We ran LAK on r2SCAN geometries on an O atom (bonded to 1 Ga and 3 Zn; 2.89 Å from the defect) at an O vacancy (charge +2; the missing O was bonded to 1 Ga and 2 Zn; nearest metals Zn at 2.0 Å, Ga at 2.0 Å, Zn at 2.5 Å, Zn at 3.2 Å and Ga at 3.2 Å) in a-Ga-Zn-O (cation ratio Ga:Zn = 1:5) (remark: such values missed their lab check; a learned potential made the glass) and found that its ¹⁷O QCC (C_Q) is -2.87 MHz.
We ran r²SCAN on an O atom (bonded to 2 In, 1 Ga and 1 Zn at 1.89 to 2.22 Å) in amorphous-phase InGaZnO₄ (quenched structure 7, no defects) (remark: such values missed their lab check; a learned potential made the glass) and found that its ¹⁷O QCC (C_Q) is -3.46 MHz and its η (EFG) is 0.75.